Computed values

When the (10-10) surface plane of hexagonal Ag₅Pt (No. 189) (8.5 Å thick film) is calculated with r²SCAN, the surface energy σ is 1.07 J/m².

We ran optB86b-vdW on the (11-20) surface plane of rhombohedral Ge₂STe (No. 160) (8.0 Å thick film) (remark: doubtful: it includes the strain energy of another functional's geometry) and found that its surface energy σ is 0.39 J/m².

When the (100) surface plane of tetragonal PdLa₂O₂ (No. 139) (3.9 Å thick film) is calculated with GGA-PBEsol, the surface energy σ is 0.75 J/m².

We ran HSE on the (100) surface plane of tetragonal AlGaZn₂Ca (No. 119) (10.1 Å thick film) (remark: doubtful: it includes the strain energy of another functional's geometry) and found that its surface energy σ is 0.99 J/m².